* oxidative addition reaction RhCl(CO)₂ + SiH₂Cl₂ → Rh(SiH₂Cl)Cl₂(CO)₂ in the gas phase: transition-state theory with Eckart tunneling on CCSD(T)//ωB97X-D3(BJ) (remark: the same calculation in ωB97M-V missed its lab check on rates; overstated, as the saddle lies below the reactants; may be far slower at low pressure; its basis overbinds saddles with such heavy atoms, so the barrier is probably too low) log₁₀[k∞(100 °C)/(cm³ molec⁻¹ s⁻¹)] -12.3, log₁₀[k∞(200 °C)/(cm³ molec⁻¹ s⁻¹)] -13.0, log₁₀[k∞(300 °C)/(cm³ molec⁻¹ s⁻¹)] -13.4, log₁₀[k∞(400 °C)/(cm³ molec⁻¹ s⁻¹)] -13.7
* metathesis reaction BCl₃ + Al(C₂H₅)₃ → BCl₂CH₂CH₃ + Al(C₂H₅)₂Cl in the gas phase: transition-state theory with Eckart tunneling on ωB97M-V//ωB97X-D3(BJ) (remark: not checked against measurements; overstated, as the saddle lies below the reactants) log₁₀[k∞(100 °C)/(cm³ molec⁻¹ s⁻¹)] -15.4, log₁₀[k∞(200 °C)/(cm³ molec⁻¹ s⁻¹)] -15.3, log₁₀[k∞(300 °C)/(cm³ molec⁻¹ s⁻¹)] -15.2, log₁₀[k∞(400 °C)/(cm³ molec⁻¹ s⁻¹)] -15.2
* metathesis reaction HfI₄ + Al(CH₃)₃ → Hf(CH₃)I₃ + Al(CH₃)₂I in the gas phase: transition-state theory with Eckart tunneling on ωB97M-V//ωB97X-D3(BJ) (remark: not checked against measurements; a lower saddle may exist; one step's saddle wasn't found in DFT; overstated, as the saddle lies below the reactants) log₁₀[k∞(100 °C)/(cm³ molec⁻¹ s⁻¹)] -14.9, log₁₀[k∞(200 °C)/(cm³ molec⁻¹ s⁻¹)] -14.8, log₁₀[k∞(300 °C)/(cm³ molec⁻¹ s⁻¹)] -14.7, log₁₀[k∞(400 °C)/(cm³ molec⁻¹ s⁻¹)] -14.5
* gas-phase reaction CH3CH2OH + cyclo[CH2SiH2CH2SiH2] → CH3CH2OSiH2CH2SiH2CH3, second reactant: a molecular model of a carbosilane ring of two Si; surface modeled: a low-k organosilicate: transition-state theory with Eckart tunneling on ωB97M-V//ωB97X-D3(BJ) (remark: not checked against measurements) log₁₀[k∞(100 °C)/(cm³ molec⁻¹ s⁻¹)] -29.7, log₁₀[k∞(200 °C)/(cm³ molec⁻¹ s⁻¹)] -26.5, log₁₀[k∞(300 °C)/(cm³ molec⁻¹ s⁻¹)] -24.4, log₁₀[k∞(400 °C)/(cm³ molec⁻¹ s⁻¹)] -22.9
* the gas-phase reaction WCl5 + cyclo[OSiH2OSiH2] → W(OSiH2OSiH2Cl)Cl4, second reactant: a molecular model of a siloxane ring of two Si; surface modeled: silica: transition-state theory with Eckart tunneling on PBE0-D3(BJ)//ωB97X-D3(BJ) (remark: not checked against measurements; overstated, as the saddle lies below the reactants; strong spin-orbit coupling is left out) log₁₀[k∞(100 °C)/(cm³ molec⁻¹ s⁻¹)] -9.6, log₁₀[k∞(200 °C)/(cm³ molec⁻¹ s⁻¹)] -9.6, log₁₀[k∞(300 °C)/(cm³ molec⁻¹ s⁻¹)] -9.9, log₁₀[k∞(400 °C)/(cm³ molec⁻¹ s⁻¹)] -10.4
* gas-phase addition pathway from WO₂Cl₂ + HI to WO(OH)Cl₂I: transition-state theory with Eckart tunneling on CCSD(T)//ωB97X-D3(BJ) (remark: not checked against measurements; part of the path wasn't followed, so the barrier may be higher; may be far slower at low pressure; its basis overbinds saddles with such heavy atoms, so the barrier is probably too low) log₁₀[k∞(100 °C)/(cm³ molec⁻¹ s⁻¹)] -20.0, log₁₀[k∞(200 °C)/(cm³ molec⁻¹ s⁻¹)] -18.7, log₁₀[k∞(300 °C)/(cm³ molec⁻¹ s⁻¹)] -17.8, log₁₀[k∞(400 °C)/(cm³ molec⁻¹ s⁻¹)] -17.2
* gas-phase reaction WCl5 + Si(OH)2(OSiH3)2 → W(OSi(OH)(OSiH3)2)Cl4 + HCl, second reactant: a molecular model of a geminal silanol; surface modeled: silica: transition-state theory with Eckart tunneling on PW6B95-D3(BJ)//ωB97X-D3(BJ) (remark: not checked against measurements; overstated, as the saddle lies below the reactants; strong spin-orbit coupling is left out) log₁₀[k∞(100 °C)/(cm³ molec⁻¹ s⁻¹)] -14.5, log₁₀[k∞(200 °C)/(cm³ molec⁻¹ s⁻¹)] -14.9, log₁₀[k∞(300 °C)/(cm³ molec⁻¹ s⁻¹)] -15.1, log₁₀[k∞(400 °C)/(cm³ molec⁻¹ s⁻¹)] -15.3
* the gas-phase addition MoO2Br2 + SiH4 → Mo(SiH3O)(OH)Br2: transition-state theory with Eckart tunneling on r²SCAN-D4//ωB97X-D3(BJ) (remark: not checked against measurements; needs a change of spin, so may be far slower; may be far slower at low pressure; a path in another spin may be far faster) log10(k∞/cm³ molecule⁻¹ s⁻¹) at 100 °C on the singlet surface -34.8, log10(k∞/cm³ molecule⁻¹ s⁻¹) at 200 °C on the singlet surface -30.4, log10(k∞/cm³ molecule⁻¹ s⁻¹) at 300 °C on the singlet surface -27.5, log10(k∞/cm³ molecule⁻¹ s⁻¹) at 400 °C on the singlet surface -25.4
* gas-phase ligand exchange Cu(Me-amd) + SiH3N(CH3)2 → Cu(N(CH3)2) + SiH3N(C(CH3)(NCH3))(CH3), Me-amd: N,N'-dimethylacetamidinate: transition-state theory with Eckart tunneling on r²SCAN-D4//ωB97X-D3(BJ) (remark: not checked against measurements; in ωB97M-V at 300 °C it's limited by the products' separation, so only an upper bound; overstated, as the saddle lies below the reactants) log₁₀[k∞(100 °C)/(cm³ molec⁻¹ s⁻¹)] -18.4, log₁₀[k∞(200 °C)/(cm³ molec⁻¹ s⁻¹)] -16.6, log₁₀[k∞(300 °C)/(cm³ molec⁻¹ s⁻¹)] -15.4, log₁₀[k∞(400 °C)/(cm³ molec⁻¹ s⁻¹)] -14.5
* conversion of Ir(acac)(CO)₂ to Ir(SiH₂Cl)(acac)Cl(CO)₂ by vapor-phase oxidative addition of SiH₂Cl₂, acac: acetylacetonate: transition-state theory with Eckart tunneling on r²SCAN-D4//ωB97X-D3(BJ) (remark: the same calculation in ωB97M-V missed its lab check on rates; part of the path wasn't followed, so the barrier may be higher; may be far slower at low pressure) log₁₀[k∞(100 °C)/(cm³ molec⁻¹ s⁻¹)] -25.9, log₁₀[k∞(200 °C)/(cm³ molec⁻¹ s⁻¹)] -23.7, log₁₀[k∞(300 °C)/(cm³ molec⁻¹ s⁻¹)] -22.2, log₁₀[k∞(400 °C)/(cm³ molec⁻¹ s⁻¹)] -21.1
* metathesis reaction RuF₅ + SiH₂Cl₂ → RuClF₄ + SiH₂ClF in the gas phase: transition-state theory with Eckart tunneling on r²SCAN-D4//ωB97X-D3(BJ) (remark: not checked against measurements; overstated, as the saddle lies below the reactants) log₁₀[k∞(100 °C)/(cm³ molec⁻¹ s⁻¹)] -9.6, log₁₀[k∞(200 °C)/(cm³ molec⁻¹ s⁻¹)] -9.6, log₁₀[k∞(300 °C)/(cm³ molec⁻¹ s⁻¹)] -10.0, log₁₀[k∞(400 °C)/(cm³ molec⁻¹ s⁻¹)] -10.6
* gas-phase reaction Hf(MeCp)2(CH3)2 + Si(NH2)4 → Hf(NHSi(NH2)3)(MeCp)2(CH3) + CH4, second reactant: a molecular model of an amino group; surface modeled: silicon nitride: transition-state theory with Eckart tunneling on PBE0-D3(BJ)//ωB97X-D3(BJ) (remark: not checked against measurements) log₁₀[k∞(100 °C)/(cm³ molec⁻¹ s⁻¹)] -24.0, log₁₀[k∞(200 °C)/(cm³ molec⁻¹ s⁻¹)] -22.6, log₁₀[k∞(300 °C)/(cm³ molec⁻¹ s⁻¹)] -21.6, log₁₀[k∞(400 °C)/(cm³ molec⁻¹ s⁻¹)] -20.9
* gas-phase reaction of MoF₆ with Al(N(CH₃)₂)3 giving Mo(N(CH₃)₂)F₅ and Al(N(CH₃)₂)2F by ligand exchange: transition-state theory with Eckart tunneling on PBE0-D3(BJ)//ωB97X-D3(BJ) (remark: not checked against measurements; overstated, as the saddle lies below the reactants) log₁₀[k∞(100 °C)/(cm³ molec⁻¹ s⁻¹)] -11.3, log₁₀[k∞(200 °C)/(cm³ molec⁻¹ s⁻¹)] -12.0, log₁₀[k∞(300 °C)/(cm³ molec⁻¹ s⁻¹)] -12.4, log₁₀[k∞(400 °C)/(cm³ molec⁻¹ s⁻¹)] -12.7
* gas-phase addition pathway from WO₂Cl₂ + H₂ to W(OH)₂Cl₂: transition-state theory with Eckart tunneling on PW6B95-D3(BJ)//ωB97X-D3(BJ) (remark: not checked against measurements; needs a change of spin, so may be far slower; may be far slower at low pressure; a path in another spin may be far faster; strong spin-orbit coupling is left out) log10(k∞/cm³ molecule⁻¹ s⁻¹) at 100 °C on the singlet surface -44.6, log10(k∞/cm³ molecule⁻¹ s⁻¹) at 200 °C on the singlet surface -38.7, log10(k∞/cm³ molecule⁻¹ s⁻¹) at 300 °C on the singlet surface -34.4, log10(k∞/cm³ molecule⁻¹ s⁻¹) at 400 °C on the singlet surface -31.2
* metathesis reaction BCl₃ + Si₂H₆ → BHCl₂ + SiH₃SiH₂Cl in the gas phase: transition-state theory with Eckart tunneling on PW6B95-D3(BJ)//ωB97X-D3(BJ) (remark: not checked against measurements) log₁₀[k∞(100 °C)/(cm³ molec⁻¹ s⁻¹)] -26.6, log₁₀[k∞(200 °C)/(cm³ molec⁻¹ s⁻¹)] -23.9, log₁₀[k∞(300 °C)/(cm³ molec⁻¹ s⁻¹)] -22.1, log₁₀[k∞(400 °C)/(cm³ molec⁻¹ s⁻¹)] -20.9
* gas-phase reaction MoOF4 + SiCl(OSiH3)3 → Mo(OSi(OSiH3)3)ClF4, second reactant: a molecular model of a chloride; surface modeled: silica: transition-state theory with Eckart tunneling on r²SCAN-D4//ωB97X-D3(BJ) (remark: not checked against measurements) log₁₀[k∞(100 °C)/(cm³ molec⁻¹ s⁻¹)] -31.1, log₁₀[k∞(200 °C)/(cm³ molec⁻¹ s⁻¹)] -28.1, log₁₀[k∞(300 °C)/(cm³ molec⁻¹ s⁻¹)] -26.0, log₁₀[k∞(400 °C)/(cm³ molec⁻¹ s⁻¹)] -24.6